Simulation summary

formula & symmetry & method & result \\
\hline
strontium rhodium silicide SrRhSi₃ & #107 & r2SCAN & average Bader volume of Sr 16.9 Å³; average Bader volume of Rh 22.0 Å³; average Bader volume of Si 17.2 Å³ \\
Au₂SbTe & #166 & r2SCAN & λ at the reflectance dip 520 nm; R_min at the reflectivity dip 67 % \\
Ca₅V₃O₁₂F & #2 & HSE06 & calculated E_g 5.54 eV \\
DyAg₂In intermetallic & #225 & r2SCAN & average Bader volume of Dy 16.7 Å³; average Bader volume of Ag 22.1 Å³; average Bader volume of In 22.2 Å³ \\